First-principles data

VRuCoAl in P4mm; GGA-PBEsol; mean density of states in a window of roughly ±0.2 eV centred on E_F: 0.790 states/eV per atom; mean Fermi velocity ⟨v_F⟩: 1.801 10⁵ m/s; spin polarization ratio near the Fermi energy: 41.24 %; G_VRH: 110.0 GPa; VRH-averaged elastic modulus E: 283.7 GPa; elastic stiffness coefficient c11: 342.4 GPa
NiAu in R-3m, fixed PdAu cell; LDA; mean density of states in a window of roughly ±0.2 eV centred on E_F: 1.465 states/eV per atom; mean Fermi velocity ⟨v_F⟩: 2.610 10⁵ m/s; spin polarization ratio near the Fermi energy: -70.09 %; highest spin magnetic moment among all atomic sites: 0.495 μ_B
V5Mo3 in P4/mmm, +2.4% [001] uniaxial strain, lateral dimensions fixed; GGA-PBEsol; mean density of states in a window of roughly ±0.2 eV centred on E_F: 1.068 states/eV per atom; strain-induced change in total energy: 8.192 meV atom⁻¹; longitudinal stress in uniaxial tension (+) or compression (−): 7.940 GPa
Cu6Sn in R-3m; WC; mean density of states in a window of roughly ±0.2 eV centred on E_F: 0.294 states/eV per atom
rutile VO2 in P4_2/mnm, +3.6% [110]/[001] shear strain; r²SCAN; mean density of states in a window of roughly ±0.2 eV centred on E_F: 0.462 states/eV per atom; spin polarization ratio near the Fermi energy: 100 %; highest spin magnetic moment among all atomic sites: 1.121 μ_B; strain-induced change in total energy: 5.163 meV atom⁻¹; shearing stress (τ): 4.671 GPa
LaAg2Pb2 in I4/mmm; LDA; mean density of states in a window of roughly ±0.2 eV centred on E_F: 0.298 states/eV per atom
V4Mo3Co in P4/mmm; optB86b-vdW+SOC; mean density of states in a window of roughly ±0.2 eV centred on E_F: 0.951 states/eV per atom; highest spin magnetic moment among all atomic sites: 0.900 μ_B; largest single-atom μ_orb (magnitude): 0.052 μ_B
Tl2CuCl2Br2 in I4/mmm, +1% biaxial strain in the (110) plane; r²SCAN; mean density of states in a window of roughly ±0.2 eV centred on E_F: 0.491 states/eV per atom; strain-induced change in total energy: 0.778 meV atom⁻¹; average in-plane stress (tensile positive): 0.528 GPa